First-principles data

| crystal | system | method | remark | result |
|---|---|---|---|---|
| La₂Si₂O₇ (amorphous) | reaction Si-O + HF → Si-F + H-O of one molecule with one Si-O bond, one typical site, d(Si–O) = 1.61 Å, ∠Si–O–X = 94°, 96° and 145° to this bond, attacked Si coordination 4 O, leaving O coordination 1 Si + 3 La | r²SCAN+rVV10 | this method missed its lab check on reaction energies; a learned potential made the glass; other bonds change too; the search is unsure in glasses with a metal; the attacked bond doesn't fully break | Gibbs free energy of reaction at 25 °C with each gas at 1 bar 1.00 eV; Gibbs free energy of reaction at 400 °C with each gas at 1 bar 1.60 eV; Gibbs free energy of reaction at 900 °C with each gas at 1 bar 2.38 eV |
| hydrogenated amorphous silicon carbonitride (SiCN:H) with 21% H (modelled as Si46N32C26H28) | reaction Si-H + HBr → Si-Br + H2 of one molecule with one Si-H bond, at one 1.49 Å bond picked as typical, with the attacked Si bonded to 1 H, 1 N and 2 C, and the leaving H to 1 Si | r²SCAN+rVV10 | this method missed its lab check on reaction energies; the glass is a bond-switching model; this glass's gap and easiest reactions may be those of defects | reaction free energy (25 °C, 1 bar of each gas, by-product in the gas phase) -0.60 eV; reaction free energy (400 °C, 1 bar of each gas, by-product in the gas phase) -0.49 eV; reaction free energy (900 °C, 1 bar of each gas, by-product in the gas phase) -0.37 eV |
| La₂O₃ (amorphous) | reaction La-O + CH3OH → La-OCH3 + H-O of one molecule with one La-O bond, one typical site: 2.48 Å bond, attacked La with 7 O neighbors, leaving O with 4 La neighbors, angles to the bond 93°, 98° and 103° | r²SCAN+rVV10 | this method missed its lab check on reaction energies; a learned potential made the glass; other bonds change too; the search is unsure in glasses with a metal; the molecule falls apart with no barrier; the attacked bond doesn't fully break | Gibbs free energy of reaction at 25 °C with each gas at 1 bar 0.87 eV; Gibbs free energy of reaction at 400 °C with each gas at 1 bar 1.65 eV; Gibbs free energy of reaction at 900 °C with each gas at 1 bar 2.64 eV |
| In₂O₃ (amorphous) | reaction In-O + NH3 → In-NH2 + H-O of one molecule with one In-O bond, one typical site: 2.24 Å bond, attacked In with 6 O neighbors, leaving O with 4 In neighbors, angles to the bond 99°, 100° and 103° | r²SCAN+rVV10 | this method missed its lab check on reaction energies; a learned potential made the glass; other bonds change too; the search is unsure in glasses with a metal; the attacked bond doesn't fully break; includes a lasting rearrangement of the glass | Gibbs free energy of reaction at 25 °C with each gas at 1 bar 2.27 eV; Gibbs free energy of reaction at 400 °C with each gas at 1 bar 2.95 eV; Gibbs free energy of reaction at 900 °C with each gas at 1 bar 3.82 eV |
| H-containing amorphous SiOCN (11 at.% H, simulated as Si₄₀O₄₀N₁₈C₁₀H₁₄) | reaction Si-C + HBr → Si-Br + H-C of one molecule with one Si-C bond, a single typical 1.84 Å bond between the attacked Si (bound to 1 O, 3 C) and the leaving C (bound to 2 H, 2 Si, angles to the bond 105°, 109°, 114°) | r²SCAN+rVV10 | this method missed its lab check on reaction energies; the glass is a bond-switching model | Gibbs free energy of reaction at 25 °C with each gas at 1 bar 1.40 eV; Gibbs free energy of reaction at 400 °C with each gas at 1 bar 2.00 eV; Gibbs free energy of reaction at 900 °C with each gas at 1 bar 2.78 eV |
| OH-containing amorphous SiO₂ (OH/Si molar ratio 1/6, cell composition Si₃₆O₇₅H₆) | reaction Si-OH + H2S → Si-SH + H2O of one molecule with one Si-OH bond, single site chosen for a low-energy product: bond length 1.62 Å, Si under attack bound to 4 O, departing O bound to 1 H and 1 Si with a bond angle of 118° | r²SCAN+rVV10 | this method missed its lab check on reaction energies; the glass is a bond-switching model | reaction free energy (25 °C, 1 bar of each gas, by-product in the gas phase) 0.60 eV; reaction free energy (400 °C, 1 bar of each gas, by-product in the gas phase) 0.61 eV; reaction free energy (900 °C, 1 bar of each gas, by-product in the gas phase) 0.61 eV |
| GeS₂ (amorphous) | reaction S-S + CH3OH → S-OCH3 + H-S of one molecule with one S-S bond, at one 2.06 Å bond picked as typical, with the attacked S bonded to 1 S and 1 Ge, and the leaving S to 2 S at an angle of 107° to the bond | r²SCAN+rVV10 | this method missed its lab check on reaction energies; a learned potential made the glass | Gibbs free energy of reaction at 25 °C with each gas at 1 bar 1.12 eV; Gibbs free energy of reaction at 400 °C with each gas at 1 bar 1.71 eV; Gibbs free energy of reaction at 900 °C with each gas at 1 bar 2.44 eV |
| H-containing amorphous SiBCN (8 at.% H, simulated as Si₂₈B₂₄N₅₄C₈H₁₀) | reaction Si-C + CH3OH → Si-OCH3 + H-C of one molecule with one Si-C bond, one site picked for a low-lying TS, d(Si–C) = 1.93 Å, attacked Si bound to 3 N + 1 C, leaving C to 2 B + 2 Si, ∠Si–C–X = 95°, 112°, 129° | r²SCAN+rVV10 | this method missed its lab check on reaction energies; the glass is a bond-switching model; other bonds change too; this glass's gap and easiest reactions may be those of defects | Gibbs free energy of reaction at 25 °C with each gas at 1 bar 0.26 eV; Gibbs free energy of reaction at 400 °C with each gas at 1 bar 1.01 eV; Gibbs free energy of reaction at 900 °C with each gas at 1 bar 1.98 eV |